Zn2GeSiN4 (I-4), carriers: electrons by full matrix elements in PBEsol, on HSE06's bands -> full-matrix-element electron mobility 670 cm²/(V s)
Sr8MnGe (R3m) by r²SCAN -> shear elastic modulus 10 GPa, elastic modulus (E) 25 GPa
HfBeGa2(1 1 1) surface (#123) by r²SCAN -> work function φ 4.50 eV
ZnGa2GeN4 (#31) by r²SCAN -> average volume per atom 11.4 Å3/atom